DFT results

Task: estimate the DFT (r2SCAN) result for La<sub>2</sub>YPt<sub>2</sub> intermetallic [P4/mbm].
Answer: average QTAIM charge of La 1.35 e, average QTAIM charge of Y 1.03 e and average QTAIM charge of Pt -1.86 e

Q: What does DFT (r2SCAN) give for BaCa<sub>2</sub>MgPt intermetallic [P4/mmm]?
A: The L* (CIELAB colour) is 76, the a* coordinate in CIELAB color space is 2, the CIELAB b* is 6 and the C* is 6.